compound, symmetry, system, method, remark, result
α-quartz SiO2, P3121, "B on the Si site, 16.7% B", LDA, -, net spin moment of the cell 1 μB; largest spin moment on one atom 0.140 μB
Ga3AlN4, Amm2, "neutral Al vacancy, 32-atom cell", SCAN, doubtful, net spin moment of the cell 2.999 μB
ordered Ge1.5Si1.5N4, R3, "neutral Si vacancy, 28-atom cell", GGA-PBE, -, net spin moment of the cell 4 μB; largest spin moment on one atom 0.769 μB
La3YO6, Pm, "F on the O site (site 1 of 6), 16.7% F", GGA-PBEsol, -, net spin moment of the cell 1 μB; largest spin moment on one atom 0.211 μB